{"formula": "CaGa4O7", "sg": "C2/c, #15", "case": "+1.5% uniaxial strain along [010]", "xc": "PET-OMAD-S+D3(BJ) (machine-learned potential)", "elastic strain energy [meV/atom]": 1.026, "applied uniaxial stress (σ > 0 for tension) [GPa]": 1.679}